DFT results

Task: estimate the PET-OMat-S (machine-learned potential) result for monoclinic O8 Sc1 Ta2 V1 (space group P2, No. 3) (-1.5% biaxial strain in the (001) plane).
Answer: strain-induced change in total energy 5.302 meV per atom and average in-plane stress (σxx + σyy)/2 (tensile > 0) -4.926 GPa